Calculated properties

r2SCAN on HSE06 geometries run on diamond cubic Si in Fd-3m, Au on Si's site next to interstitial Li, charge 0, spin 1, about C3v symmetry, nucleus: Si with 3 Si at 2.35 to 2.36 Å, 1 Au at 2.45 Å and 1 Li at 2.70 Å, 2.45 Å from the atom with the most spin, mean of 3 alike (remark: the ground state is unsure; the isotropic part lacks core polarization) finished: ²⁹Si a_iso = -55.3 MHz, ²⁹Si anisotropic hyperfine parameter b (with A∥ = a + 2b) = -13.7 MHz
DFT-r2SCAN run on amorphous In-Ga-Zn-O (In:Ga:Zn = 3:2:1), O atom (bonded to 1 In, 1 Ga and 1 Zn; 2.31 Å from the defect) at an O vacancy holding two H (charge +2; as one H on metal and a hydroxyl; the missing O was bonded to 2 In and 1 Ga; nearest metals In at 2.0 Å, In at 2.1 Å, Ga at 2.8 Å, Ga at 3.0 Å and Ga at 3.4 Å) (remark: such values missed their lab check; a learned potential made the glass; the sign means little, as η is near 1) finished: electric quadrupole coupling constant C_Q of the O-17 nucleus = 5.00 MHz, quadrupolar asymmetry = 0.99
r2SCAN+rVV10 run on hydroxylated monoclinic HfO2(-111), with 2.3 terminal OH and 2.3 bridging OH per nm², reaction O-H* + AlMeCl2 → O-AlCl2* + CH4 (first ligand exchange), cell area 1.31 nm² finished: energy of the slab's highest occupied state with respect to vacuum prior to reaction = -7.02 eV, E_LUMO of the slab vs. vacuum (before the step) = -2.18 eV, outward dipole moment of the cell at the transition state relative to the unreacted surface = -0.14 e Å
PBEsol on HSE06 geometries run on diamond-cubic Ge in Fd-3m, Ru on Ge's site, at the measured lattice, charge -1, spin 1/2, about C3v symmetry, nucleus: Ge with 4 Ge at 2.45 Å, 4.08 Å from the atom with the most spin, mean of 3 alike (remark: sensitive to the k-mesh) finished: local spin population from Voronoi analysis = 0.025 electrons
detailed balance with unit sticking on r2SCAN+rVV10//rev-vdW-DF2 run on AlH2I adsorbed on Al/Cu-terminated θ-CuAl2 (101) slab (remark: the same calculation in rev-vdW-DF2 missed its lab check on binding energies) finished: log10 k_des (s⁻¹) at 200 °C = -1.4, log10 k_des (s⁻¹) at 300 °C = 1.8, log10 k_des (s⁻¹) at 400 °C = 4.1
ωB97M-V/SMD//B3LYP-D4 run on intermediate in the aqueous cleavage of the Hf-O bond of Hf(OH)3-OAl(OH)2(H2O) (a cluster model of doped or mixed HfO2) by H3PO4, 3 further explicit waters, etchant at 1 mol/L, a path on which the metal first binds the new group; at this point: with the bond whole and a new group other than water on the metal finished: WBI(Hf–O_leaving) = 0.49, IAO charge on the central Hf atom = 1.75 e, IAO partial charge of the leaving oxygen atom = -0.83 e
r2SCAN on HSE06 geometries run on h-BN, N_B–Mg_B complex, at the measured lattice, charge +2, spin 1/2, about C1 symmetry, nucleus: B with 3 N at 1.43 to 1.44 Å, 1.43 Å from the atom with the most spin (remark: in a test radical the isotropic part was over 25% off the all-electron value) finished: isotropic component of the boron-11 hyperfine interaction = -22.1 MHz, A_dip(¹¹B) (A∥ = A_iso + 2A_dip) = 3.60 MHz
transition-state theory on RPBE//r2SCAN+rVV10 run on clean InN(0001) with a 2×2 In-adatom reconstruction, reaction PH3(g) → PH2* + H* (dissociative adsorption; PH2 goes to the In rest atom and H to the In adatom) at an adatom and the nearest rest atom (bare In and bare In), 1.30 nm² supercell (remark: r2SCAN+rVV10 missed its lab check on barriers; its electronic state is in doubt) finished: log10 of the gas-surface reaction rate in s⁻¹ per free site at a reactant gas pressure of 1 Torr and 400 °C = -1.0, log10 of the gas-surface reaction rate in s⁻¹ per free site at a reactant gas pressure of 1 Torr and 550 °C = -0.3, log10 of the gas-surface reaction rate in s⁻¹ per free site at a reactant gas pressure of 1 Torr and 700 °C = 0.1
r2SCAN on HSE06 geometries run on HfZrO4 in Pc, Sc on Hf's site next to Ti on Hf's site, polar orthorhombic phase, Hf and Zr in alternate (001) planes, charge 0, spin 1/2, about C1 symmetry, nucleus: Ti with 7 O at 1.86 to 2.34 Å, part of the defect, 2.16 Å from the atom with the most spin (remark: transition-metal guests' couplings missed their lab check; a lower, rearranged state exists; much of the isotropic part may be the PAW potential's error; the orbital term is left out, and may be large; in a test radical the isotropic part was over 25% off the all-electron value) finished: ⁴⁷Ti isotropic hyperfine coupling constant = 4.62 MHz
ωB97M-V//r2SCAN+rVV10 run on bare monoclinic WO3(001), reaction WF6 → WF5* + F* (dissociative adsorption), 1.08 nm² supercell (remark: not checked against measurements) finished: adsorption energy prior to reaction, negative for binding = -0.64 eV, energy of the product relative to the separated reactants = -0.46 eV, product energy referenced to the separated reactants, at the energetically preferred site found = -0.81 eV
DFT-HSE06 run on near-interface V_N–H defect in the Al2O3/GaN(0001) stack, 1.5 Å deep in GaN, interface 1, Ga-face (0001) GaN/Al2O3 (remark: one site in one model; the defect moves or rebonds away from this site; includes a wider rearrangement of the stack; the passivant doesn't stay bonded at the defect; its depth differs with its charge; not checked against measurements) finished: binding energy E_b referenced to an isolated H atom, positive for a bound state, with the defect charge unchanged at +3 = 0.80 eV, binding energy E_b referenced to an isolated H atom, positive for a bound state, with the defect charge unchanged at +2 = 2.90 eV, binding energy of H in the p-type limit (E_F at the GaN VBM, free-atom reference, positive if bound) = 3.35 eV, binding energy relative to an isolated H atom with the Fermi level at midgap of GaN (positive = bound) = 2.00 eV
rev-vdW-DF2 run on the reaction HI* → H* + I* on Mo(110) precovered with 10.7 F per nm², 1.12 nm² cell (remark: this method missed its lab check on clean surfaces' barriers; an adsorbed state may be short-lived; the layer has a lower arrangement that the search missed; the layer rearranges into a higher form than its reference, and a lower one may exist; the saddle is mainly another motion than the bond's breaking; the top lies below the separated reactants or products) finished: intrinsic activation energy of the surface step, from the adsorbed reactant = -0.04 eV
r2SCAN ΔSCF on r2SCAN+rVV10 geometries run on clean Ru(0001) surface, Al atom (bonded to N, and to 3 Ru of the surface) of intact adsorbed AlH3(NMe3), θ = 0.99 nm⁻² (remark: its lab check passed, but had no case like this; its calibration, in a metal, may not carry over) finished: E_B(Al 2p3/2) (E_F = 0, calibrated to one experimental line) = 73.25 eV
rev-vdW-DF2 run on reaction Ni(EtCp)2* → Ni(cyclo[C(CHCH3)CHCHCHCH])(EtCp)* + H* on Ni/Si-terminated NiSi(111) precovered with 2.6 Si per nm², supercell area of 1.54 nm² (remark: this method missed its lab check on clean surfaces' barriers; the clean surface was searched harder than the layer) finished: transition-state energy relative to that on the clean surface, both referenced to the gas phase = 0.39 eV
rev-vdW-DF2 run on reaction CH4* → CH3* + H* on Al/Co-terminated CoAl(110) precovered with 7.7 CH3 per nm², supercell area of 0.91 nm² (remark: this method missed its lab check on clean surfaces' barriers; the barrier may be too high, as the path starts above the reactants' lowest state; the program warned about an electronic state) finished: intrinsic activation energy of the surface step, from the adsorbed reactant = 1.38 eV, E_TS relative to the gas-phase reactant = 1.23 eV, transition-state energy relative to that on the clean surface, both referenced to the gas phase = 0.76 eV
LAK on r2SCAN geometries run on amorphous Ga-Zn oxide (Ga:Zn = 2:1), O atom (bonded to 3 Ga at 1.85 to 1.92 Å), defect-free, quenched sample 7 (remark: such values missed their lab check; a learned potential made the glass) finished: electric quadrupole coupling constant C_Q of the O-17 nucleus = 6.14 MHz
r2SCAN+rVV10 run on hydroxylated α-Al2O3(0001), with 15.3 bridging OH per nm², band of the antisymmetric Al-O stretch of O bonded to two Al and Hf (mixed with the skeletal bend at Al bonded to six O; antisymmetric Al-O stretch of OH bonded to two Al; one mode per cell) at the reacting site after the step O-H* + Hf(OMe)4 → O-Hf(OMe)3* + MeOH, 1.4 nm² cell (remark: such values missed their lab check in r2SCAN+rVV10; the product may have lower forms; less sure, as it couples to atoms that were held) finished: ω_harm = 636 cm⁻¹, harmonic frequency with H replaced by D = 626 cm⁻¹
DD-r2SCAN run on wurtzite ZnO in P63mc, no. 186, Ni_Zn, net spin moment: 3 μB for charge +1, 2 μB for charge 0 finished: total mass-weighted distortion ΔQ (+1/0) = 1.57 amu^½ Å, maximum atomic displacement between charge states +1 and 0 = 0.18 angstrom
PBEsol ΔSCF on r2SCAN+rVV10 geometries run on α-cristobalite SiO2(101) slab with single (Q3) silanols at a coverage of 4.9 nm⁻², C atom (in C4H11N2Sb; bonded to 3 H and N; C-N 1.45 Å) of the adsorbed product of the step O-Sb(NMe2)2* + H → O-Sb(NMe2)(NMeCH2)* + H2 (earlier: Sb(NMe2)3 binds at O-H and loses NMe2 as HNMe2), θ = 0.61 nm⁻² (remark: not checked against measurements; the product may have lower forms; less sure, as electrons probably drifted into a level that the hole pulls down) finished: core-level C 1s binding-energy shift (relative to C bonded to 3 H and N in gaseous Sb(NMe2)3) = 1.04 eV
DFT-HSE06 run on wurtzite AlN in P63mc, no. 186, H_i–Ti_Al complex, charge -1, spin 1/2, about Cs symmetry, nucleus: N with 3 Al at 1.85 to 1.87 Å and 1 Ti at 2.09 Å, 2.09 Å from the atom with the most spin finished: principal component of A(¹⁴N) with the smallest absolute value = -0.62 MHz, nitrogen-14 hyperfine interaction tensor eigenvalue with the middle absolute value = -3.42 MHz, principal ¹⁴N hyperfine coupling constant of largest magnitude = -3.93 MHz, core spin-polarisation contribution to the ¹⁴N Fermi contact term = -0.20 MHz
r2SCAN on HSE06 geometries run on wurtzite GaN, Fe_Ga–Cd_Ga complex, spin-5/2 center with charge -1, near-Cs symmetry finished: total cadmium spin population = 0.01 electrons, total iron spin population = 3.97 electrons, total gallium spin population = 0.12 electrons, total nitrogen spin population = 0.89 electrons
DD-r2SCAN run on rhombohedral perovskite AlLaO3, F_O–Ca_La complex, ground-state configuration in each charge state (remark: rough, as the host's stress is far from linear; the supercell may bias an open shell's anisotropy; depends on the cell's size; not checked against measurements) finished: lowest of the three principal elastic dipole components, charge +1, Fermi level pinned to the VBM (positive = lattice dilation) = -10.9 eV, intermediate principal double-force moment of the defect (elastic dipole, positive = expansive), charge +1, Fermi level at the top of the valence band = -2.7 eV, P_max(q = +1, E_F = E_VBM), largest eigenvalue of the elastic dipole tensor (positive = expansion) = 10.0 eV
HSE06 on r2SCAN+rVV10 geometries run on In-Gd co-doped wurtzite AlN with 12.5% In and 12.5% Gd on the cation sites, unstressed, disorder represented by a single Al36In6Gd6N48 quasirandom cell (remark: this method missed its lab check; 4f levels left out) finished: theoretical electronic band gap (counting any defect levels) = 3.79 eV
r2SCAN-D4/SMD//B3LYP-D4 run on aqueous cleavage of the Al-O bond of [Al(OH)3-OSi(OH)3]⁻ (a cluster model of a silicate of Al) by H2O2 (keeping its O-O bond), 3 added explicit waters, c(etchant) = 1 mol/L, via initial addition of the new group to the metal (remark: this method missed its lab check; includes the metal's uptake of water; the metal may hold too few waters; forms with a further bridge, which can be much lower, were left out) finished: G(TS1) − G(separated reactants) for Al–O bond formation with H transfer at 25 °C = 36.4 kJ/mol